Calculated properties

When NbLi3O4 (No. 217) is calculated with r2SCAN shifted to the HSE06 gap, the refractive index n (λ → ∞) is 1.98, the ion-clamped dielectric constant is 3.91, the real part of the complex refractive index at 589 nm is 2.02, the Abbe number Vd is 35, the photon energy hν at the 1 per micron onset of direct absorption is 5.54 eV and the calculated absorption onset energy minus bandgap is 0.03 eV. When Ba2HCl3 (No. 72) is calculated with r2SCAN+rVV10 shifted to the HSE06 gap, the refractive index n (λ → ∞) is 1.79, the ion-clamped dielectric constant is 3.22, the real part of the complex refractive index at 589 nm is 1.82, the double refraction at long wavelengths is 0.012, the double refraction for 589 nm light is 0.014 and the Abbe number Vd is 37. When Na2MgF4 (Pbam) is calculated with r2SCAN shifted to the HSE06 gap, the refractive index n (λ → ∞) is 1.34, the ion-clamped dielectric constant is 1.80, the real part of the complex refractive index at 589 nm is 1.35, the double refraction at long wavelengths is 0.004, the double refraction for 589 nm light is 0.005 and the Abbe number Vd is 120. We ran r2SCAN+rVV10 shifted to the HSE06 gap on PaPm3Cs3S8 (No. 166) and found that its refractive index n (λ → ∞) is 2.09, its ion-clamped dielectric constant is 4.38, its real part of the complex refractive index at 589 nm is 2.17, its double refraction at long wavelengths is 0.114, its double refraction for 589 nm light is 0.181 and its photon energy hν at the 1 per micron onset of direct absorption is 1.98 eV. We ran r2SCAN+U shifted to the HSE06 gap on CrLi2O3 (No. 15) and found that its refractive index n (λ → ∞) is 1.93, its ion-clamped dielectric constant is 3.73, its real part of the complex refractive index at 589 nm is 1.98, its double refraction at long wavelengths is 0.199, its double refraction for 589 nm light is 0.220 and its Abbe number Vd is 26. We ran r2SCAN+rVV10 shifted to the HSE06 gap on Bi2GaRbCs2 (No. 72) and found that its refractive index n (λ → ∞) is 3.05, its ion-clamped dielectric constant is 9.30, its real part of the complex refractive index at 589 nm is 3.33, its double refraction at long wavelengths is 0.256, its double refraction for 589 nm light is 0.500 and its photon energy hν at the 1 per micron onset of direct absorption is 0.87 eV. When PrO(NO3) (Aem2) is calculated with r2SCAN+rVV10 shifted to the HSE06 gap, the refractive index n (λ → ∞) is 1.83, the ion-clamped dielectric constant is 3.36, the real part of the complex refractive index at 589 nm is 1.86, the double refraction at long wavelengths is 0.103, the double refraction for 589 nm light is 0.113 and the Abbe number Vd is 38. We ran r2SCAN+rVV10 shifted to the HSE06 gap on RbO8F6 (No. 2) and found that its refractive index n (λ → ∞) is 1.69, its ion-clamped dielectric constant is 2.86, its real part of the complex refractive index at 589 nm is 1.75, its double refraction at long wavelengths is 0.297, its double refraction for 589 nm light is 0.348 and its Abbe number Vd is 14. We ran r2SCAN+U shifted to the HSE06 gap on maricite NaNiPO4 (Pnma) and found that its refractive index n (λ → ∞) is 1.70, its ion-clamped dielectric constant is 2.89, its real part of the complex refractive index at 589 nm is 1.72, its double refraction at long wavelengths is 0.013, its double refraction for 589 nm light is 0.015 and its Abbe number Vd is 54. When Rb4Fe3F12 (C2/m) is calculated with r2SCAN+U shifted to the HSE06 gap, the refractive index n (λ → ∞) is 1.54, the ion-clamped dielectric constant is 2.39, the real part of the complex refractive index at 589 nm is 1.56, the double refraction at long wavelengths is 0.014, the double refraction for 589 nm light is 0.016 and the photon energy hν at the 1 per micron onset of direct absorption is 4.61 eV. We ran r2SCAN shifted to the HSE06 gap + SOC on ordered Hg0.8Cd0.2F2 (No. 87) and found that its refractive index n (λ → ∞) is 1.74, its ion-clamped dielectric constant is 3.03, its real part of the complex refractive index at 589 nm is 1.77, its double refraction at long wavelengths is 0.000, its double refraction for 589 nm light is 0.000 and its Abbe number Vd is 30. When LuBiO3 (Pnma) is calculated with r2SCAN shifted to the HSE06 gap, the refractive index n (λ → ∞) is 2.28, the ion-clamped dielectric constant is 5.20, the real part of the complex refractive index at 589 nm is 2.36, the double refraction at long wavelengths is 0.064, the double refraction for 589 nm light is 0.069 and the Abbe number Vd is 22. We ran r2SCAN shifted to the HSE06 gap on CaAsO3 (No. 2) and found that its refractive index n (λ → ∞) is 1.78, its ion-clamped dielectric constant is 3.17, its real part of the complex refractive index at 589 nm is 1.81, its double refraction at long wavelengths is 0.044, its double refraction for 589 nm light is 0.047 and its Abbe number Vd is 41. When Rb2PbZnF6 (Fm-3m) is calculated with r2SCAN shifted to the HSE06 gap + SOC, the refractive index n (λ → ∞) is 1.61, the ion-clamped dielectric constant is 2.58, the real part of the complex refractive index at 589 nm is 1.63, the Abbe number Vd is 38, the photon energy hν at the 1 per micron onset of direct absorption is 5.51 eV and the calculated absorption onset energy minus bandgap is 0.43 eV. We ran r2SCAN+rVV10 shifted to the HSE06 gap on CmAtBr2 (No. 12) and found that its refractive index n (λ → ∞) is 1.96, its ion-clamped dielectric constant is 3.86, its real part of the complex refractive index at 589 nm is 2.02, its double refraction at long wavelengths is 0.092, its double refraction for 589 nm light is 0.109 and its Abbe number Vd is 23. We ran r2SCAN+rVV10 shifted to the HSE06 gap on PtF5 (No. 15) and found that its refractive index n (λ → ∞) is 2.11, its ion-clamped dielectric constant is 4.44, its real part of the complex refractive index at 589 nm is 2.63, its double refraction at long wavelengths is 0.130, its double refraction for 589 nm light is 0.184 and its photon energy hν at the 1 per micron onset of direct absorption is 2.11 eV. We ran r2SCAN+U shifted to the HSE06 gap on VSnMg2O6 (No. 1) and found that its refractive index n (λ → ∞) is 2.02, its ion-clamped dielectric constant is 4.08, its real part of the complex refractive index at 589 nm is 2.09, its double refraction at long wavelengths is 0.091, its double refraction for 589 nm light is 0.100 and its Abbe number Vd is 17. When C16H6O10Ti2 (No. 98) is calculated with r2SCAN+rVV10 shifted to the HSE06 gap, the refractive index n (λ → ∞) is 1.57, the ion-clamped dielectric constant is 2.48, the real part of the complex refractive index at 589 nm is 1.63, the double refraction at long wavelengths is 0.212, the double refraction for 589 nm light is 0.246 and the Abbe number Vd is 13. When UIn2BaBr8 (No. 10) is calculated with r2SCAN+U shifted to the HSE06 gap, the refractive index n (λ → ∞) is 1.89, the ion-clamped dielectric constant is 3.58, the real part of the complex refractive index at 589 nm is 2.00, the double refraction at long wavelengths is 0.102, the double refraction for 589 nm light is 0.177 and the photon energy hν at the 1 per micron onset of direct absorption is 2.32 eV. We ran r2SCAN shifted to the HSE06 gap on Cr2PdNa3S6 (No. 12) and found that its refractive index n (λ → ∞) is 2.92, its ion-clamped dielectric constant is 8.51, its real part of the complex refractive index at 589 nm is 3.86, its double refraction at long wavelengths is 0.514, its double refraction for 589 nm light is 1.647 and its photon energy hν at the 1 per micron onset of direct absorption is 1.11 eV. When Pb2BaBr6 (No. 162) is calculated with r2SCAN shifted to the HSE06 gap + SOC, the refractive index n (λ → ∞) is 2.03, the ion-clamped dielectric constant is 4.11, the real part of the complex refractive index at 589 nm is 2.13, the double refraction at long wavelengths is 0.025, the double refraction for 589 nm light is 0.030 and the Abbe number Vd is 13. When VLiN2 (No. 33) is calculated with r2SCAN shifted to the HSE06 gap, the refractive index n (λ → ∞) is 2.84, the ion-clamped dielectric constant is 8.07, the real part of the complex refractive index at 589 nm is 3.24, the double refraction at long wavelengths is 0.175, the double refraction for 589 nm light is 0.199 and the photon energy hν at the 1 per micron onset of direct absorption is 2.69 eV. We ran r2SCAN+rVV10 shifted to the HSE06 gap on C14H28N2O4 (No. 2) and found that its refractive index n (λ → ∞) is 1.67, its ion-clamped dielectric constant is 2.78, its real part of the complex refractive index at 589 nm is 1.71, its double refraction at long wavelengths is 0.329, its double refraction for 589 nm light is 0.416 and its Abbe number Vd is 17. When MnBrCl2 (C2/m) is calculated with r2SCAN+U+rVV10 shifted to the HSE06 gap, the refractive index n (λ → ∞) is 2.20, the ion-clamped dielectric constant is 4.85, the real part of the complex refractive index at 589 nm is 2.65, the double refraction at long wavelengths is 0.597, the double refraction for 589 nm light is 1.069 and the photon energy hν at the 1 per micron onset of direct absorption is 1.99 eV. When ordered PbI0.75Br1.25 (No. 156) is calculated with r2SCAN shifted to the HSE06 gap + SOC, the refractive index n (λ → ∞) is 2.38, the ion-clamped dielectric constant is 5.67, the real part of the complex refractive index at 589 nm is 2.60, the double refraction at long wavelengths is 0.102, the double refraction for 589 nm light is 0.161 and the photon energy hν at the 1 per micron onset of direct absorption is 2.54 eV. We ran r2SCAN+U shifted to the HSE06 gap on Cu2Mn3VP6O24 (No. 1) and found that its refractive index n (λ → ∞) is 1.92, its ion-clamped dielectric constant is 3.70, its real part of the complex refractive index at 589 nm is 2.04, its double refraction at long wavelengths is 0.111, its double refraction for 589 nm light is 0.124 and its photon energy hν at the 1 per micron onset of direct absorption is 2.41 eV. We ran r2SCAN+rVV10 shifted to the HSE06 gap on Cd2TlCs2Cl7 (No. 139) and found that its refractive index n (λ → ∞) is 1.80, its ion-clamped dielectric constant is 3.24, its real part of the complex refractive index at 589 nm is 1.84, its double refraction at long wavelengths is 0.005, its double refraction for 589 nm light is 0.005 and its Abbe number Vd is 32. When RuU3Na4N8 (No. 166) is calculated with r2SCAN shifted to the HSE06 gap, the refractive index n (λ → ∞) is 2.98, the ion-clamped dielectric constant is 8.87, the real part of the complex refractive index at 589 nm is 3.46, the double refraction at long wavelengths is 0.958, the double refraction for 589 nm light is 1.401 and the photon energy hν at the 1 per micron onset of direct absorption is 1.47 eV. When MnLiK2O4 (No. 12) is calculated with r2SCAN+U shifted to the HSE06 gap, the refractive index n (λ → ∞) is 1.80, the ion-clamped dielectric constant is 3.25, the real part of the complex refractive index at 589 nm is 1.85, the double refraction at long wavelengths is 0.022, the double refraction for 589 nm light is 0.022 and the Abbe number Vd is 20. We ran r2SCAN+rVV10 shifted to the HSE06 gap on K2SrGeCl6 (R3) and found that its refractive index n (λ → ∞) is 1.76, its ion-clamped dielectric constant is 3.09, its real part of the complex refractive index at 589 nm is 1.80, its double refraction at long wavelengths is 0.016, its double refraction for 589 nm light is 0.017 and its Abbe number Vd is 25. When Rb3B12H12At (No. 166) is calculated with r2SCAN shifted to the HSE06 gap + SOC, the refractive index n (λ → ∞) is 1.79, the ion-clamped dielectric constant is 3.21, the real part of the complex refractive index at 589 nm is 1.83, the double refraction at long wavelengths is 0.010, the double refraction for 589 nm light is 0.012 and the Abbe number Vd is 33. We ran r2SCAN+rVV10 shifted to the HSE06 gap on K2Cu2GeBr6 (C2/m) and found that its refractive index n (λ → ∞) is 2.09, its ion-clamped dielectric constant is 4.38, its real part of the complex refractive index at 589 nm is 2.25, its double refraction at long wavelengths is 0.117, its double refraction for 589 nm light is 0.155 and its photon energy hν at the 1 per micron onset of direct absorption is 2.74 eV.